Simulation summary

## GaAl<sub>3</sub>C<sub>2</sub>O<sub>2</sub> (Fmm2), +0.8% uniaxial strain along [010]
AM05 results
remark: doubtful
one-third of the trace of the high-frequency dielectric tensor: 5.784
directionally averaged long-wavelength refractive index: 2.405

## MgBa<sub>2</sub>S<sub>2</sub>BrCl (I4mm)
DFT (r2SCAN) results
one-third of the trace of the high-frequency dielectric tensor: 3.838
directionally averaged long-wavelength refractive index: 1.959
double refraction (n<sub>e</sub> − n<sub>o</sub>): -0.046

## BiBa<sub>4</sub>Te<sub>2</sub>I (I4/mmm)
DFT (r2SCAN) results
remark: doubtful
one-third of the trace of the high-frequency dielectric tensor: 6.372
directionally averaged long-wavelength refractive index: 2.524

## NaKTeBr<sub>2</sub>Cl<sub>4</sub> (C2)
r2SCAN+D3(BJ)-ATM results
one-third of the trace of the high-frequency dielectric tensor: 3.144
directionally averaged long-wavelength refractive index: 1.773

## SrPbCl<sub>4</sub> (strontium lead chloride) (P4/mmm)
DFT (r2SCAN) results
one-third of the trace of the high-frequency dielectric tensor: 3.484
directionally averaged long-wavelength refractive index: 1.867
double refraction (n<sub>e</sub> − n<sub>o</sub>): -0.032

## ZnSr<sub>2</sub>TeO<sub>6</sub> (C2/m)
r2SCAN+D4 results
one-third of the trace of the high-frequency dielectric tensor: 3.918
directionally averaged long-wavelength refractive index: 1.979

## RbAgHfF<sub>6</sub> (rubidium silver hafnium fluoride) (P312), on the lattice of KAgHfF6
EV93 results
one-third of the trace of the high-frequency dielectric tensor: 2.110
directionally averaged long-wavelength refractive index: 1.453
double refraction (n<sub>e</sub> − n<sub>o</sub>): -0.058

## LuLa<sub>3</sub>Se<sub>4</sub>F<sub>4</sub> (Imm2)
DFT (PBEsol) results
one-third of the trace of the high-frequency dielectric tensor: 5.084
directionally averaged long-wavelength refractive index: 2.255